| Crystal | Space group | Case | Theory | Remark | Result |
|---|---|---|---|---|---|
| clean TiN(100) surface | - | reaction Ru(chd)(CO)3 → Ru(chd)(CO)2* + CO* (Ru(chd)(CO)3 = tricarbonyl(1,3-cyclohexadiene)ruthenium) at a full inhibitor layer of butanethiol (bound by BuSH → C4H9S* + ½ H2; 5.6 per nm²), less one molecule per cell,, 1.78 nm² cell | optB88-vdW//r2SCAN+rVV10 | not checked against measurements; from a constrained structure, not a true saddle; the inhibitors move aside, over an unknown barrier; the reference layer relaxed to a lower form; the true top may be higher | transition-state energy relative to the separated reactants 1.90 eV; energy barrier with respect to the adsorbed state 2.61 eV; ΔE<sub>TS</sub> = E<sub>TS</sub>(with inhibitor) − E<sub>TS</sub>(without inhibitor), best site on each surface 2.65 eV |
| Be-alloyed rock-salt MgO containing 2 Be in place of Mg per 16 formula units | - | lowest arrangement found, stress-free, space group Cc | PBEsol | not checked against measurements | lowest zone-centre optical mode frequency (32-atom cell, LO–TO splitting neglected) 183 cm⁻¹; maximum zone-center optical frequency ω<sub>max</sub> for the 32-atom cell excluding LO-TO splitting 854 cm⁻¹ |
| a-InGaZnO<sub>4</sub> (low density, 5.53 g/cc) | - | O atom (bonded to 2 In and 2 Zn; 2.64 Å from the defect) at an O vacancy (charge +2; the missing O was bonded to 3 In and 1 Ga; nearest metals Ga at 2.1 Å, In at 2.4 Å, In at 2.4 Å, In at 2.6 Å and In at 3.1 Å) | HSE06 on r2SCAN geometries | such values missed their lab check; a learned potential made the glass; the sign means little, as η is near 1 | C_Q (e²qQ/h) of ¹⁷O -1.81 MHz |
| wurtzite GaN | P6<sub>3</sub>mc, hexagonal | Ge<sub>N</sub>, charge 0, spin 1/2, about C1 symmetry, nucleus: N with 4 Ga at 1.93 to 1.97 Å, 3.27 Å from the atom with the most spin | r2SCAN on HSE06 geometries | in a test radical the isotropic part was over 25% off the all-electron value | ¹⁴N Fermi contact hyperfine constant 13.8 MHz; ¹⁴N anisotropic hyperfine constant b (A∥ = a + 2b) 3.86 MHz |
| surface reaction Al(CH<sub>3</sub>CH(CH<sub>2</sub>)CH<sub>3</sub>)2(acac)(ads) → Al(CH<sub>3</sub>CH(CH<sub>2</sub>)CH<sub>3</sub>)2(ads) + acac(ads) on Al/Ir-terminated IrAl(110) | - | acac: acetylacetonate | harmonic transition-state theory on optB88-vdW//rev-vdW-DF2 | the same calculation in rev-vdW-DF2 missed its lab check on barriers; an earlier saddle may be higher; no saddle, and the path may rise further | log10 k<sub>fwd</sub> (s⁻¹) at 200 °C 7.9; log10 k<sub>fwd</sub> (s⁻¹) at 300 °C 8.7; log10 k<sub>fwd</sub> (s⁻¹) at 400 °C 9.3; log10(k<sub>rev</sub>/s⁻¹) at 300 °C, per site at unit coverages 9.3; log10 of the fraction of gas-phase collisions with the surface that lead to reaction at 300 °C 0.0 |
| surface reaction Al(CH<sub>3</sub>)<sub>2</sub>(ads) + RhF<sub>6</sub>(ads) → Al(CH<sub>3</sub>)<sub>2</sub>F(ads) + RhF<sub>5</sub>(ads) on Al/Rh-terminated RhAl(110) | - | - | rev-vdW-DF2 | this method missed its lab check; only an estimate, as no saddle converged; the top lies below the separated reactants or products | activation barrier from reactants adsorbed at infinite separation -1.52 eV |
| bare Ru(0001) | - | bis(ethylcyclopentadienyl)ruthenium adsorbed on a full inhibitor layer of 3-hexyne (bound by hexyne → C6H9* + ½ H2; 3.2 per nm²), 1.57 nm² cell | transition-state theory on rev-vdW-DF2//r2SCAN+rVV10 | not checked against measurements; with estimated vibrations | Arrhenius E<sub>des</sub> for intact molecular desorption at 250 °C 0.55 eV; log10 of the rate coefficient for molecular desorption in s⁻¹ at 150 °C 11.7; log10 of the rate coefficient for molecular desorption in s⁻¹ at 250 °C 12.9 |
| low quartz (O<sub>2</sub>Si) | - | H<sub>i</sub>, net spin 0 μB at charge +1 and 1 μB at charge 0 | r2SCAN | a lower electronic state was found; one charge is never the lowest (negative U); such values missed their lab check | relaxation energy in charge state +1, from the equilibrium geometry of charge state 0 4.87 eV |
| single Mo atom on freestanding pristine monolayer 1T-HfSe<sub>2</sub> | - | - | rev-vdW-DF2 on r2SCAN+rVV10 geometries | not checked against measurements | barrier to cross the sheet from its landing position 1.71 eV |
| NH3 adsorbed on Mo(110) precovered with 1.8 CH2CHCH2 per nm² | - | 1.12 nm² cell | optB88-vdW//rev-vdW-DF2 | the same calculation in rev-vdW-DF2 missed its lab check on clean surfaces | energy of adsorption (negative = exothermic) -0.98 eV; shift in adsorption energy vs. the clean surface (positive if weaker) 0.14 eV |
| O vacancy near the interface of SiO<sub>2</sub> on both polar faces of 4H-SiC | - | 3.1 Å into the amorphous SiO2 from interface 1, the Si face, (0001), of 4H-SiC against SiO2, at a site bonded to 2 Si | HSE06 | one site in one model | net spin magnetic moment in charge state +1 1 μ_B; shortest Si–Si internuclear distance across the vacancy with defect charge q = +1 4.29 Å; Hirshfeld spin on the main spin-bearing atom, Si, q = +1 0.65 μ_B |
| gaseous B(vinyl)Cl2 | - | name: dichloro(vinyl)borane | ωB97X-D3(BJ) | - | net atomic charge of boron in the Hirshfeld scheme 0.17 e; Hirshfeld group charge q(CH=CH₂) -0.04 e; net charge on each Cl atom from Hirshfeld population analysis -0.07 e |
| reaction Rh(C2H4)2(acac)* → Rh(C2H4)(acac)* + C2H4* on Rh(211) | - | acac: acetylacetonate | RPBE//rev-vdW-DF2 | this method puts whole depositions too far uphill | energy change of the surface reaction, each species adsorbed on its own -1.40 eV |
| Ru + Sb system (two neutral atoms in free space) | - | lowest electronic state found, head-on collision, by centre-of-mass energy | scalar-relativistic LDA | not checked against measurements | r<sub>min</sub>(E = 1000 eV) 0.707 Å; r<sub>min</sub>(E = 3000 eV) 0.510 Å |
| the aqueous reaction Si(NH2)(NHSiH3)3 + H2O2 → NH3 + Si(OOH)(NHSiH3)3 | - | undissociated molecules at 1 mol/L in pure water, no explicit solvent | ωB97M-V/C-PCM//B3LYP-D4 | checked against only a few measurements | G(products) − G(reactants) at 25 °C -38.5 kJ/mol |
| Ag in place of one Ru atom 1.3 Å below the Al-terminated RuAl(100) surface | - | - | rev-vdW-DF2 | this method missed its lab check on pure metals | formation energy of substitutional Ag on the Ru site (referenced to the elemental solids) 1.16 eV; seg. energy (ref. like site at depth 4.3 Å, negative favors this site) 0.68 eV |